DFT results

Formula, Theory, Remark, "dTS(Nb-H), breaking bond [Å]", "Imaginary frequency of the transition state (magnitude, rigid slab) [cm⁻¹]", net Bader charge of the adsorbate at the transition state [e], ΔZPE‡ (forward) [eV]
the reaction NbH3Cp2* → NbH2Cp2* + H* on Si-terminated NbSi2(10-12), rev-vdW-DF2, the surface itself rearranges, 2.72, 564, -1.16, -0.11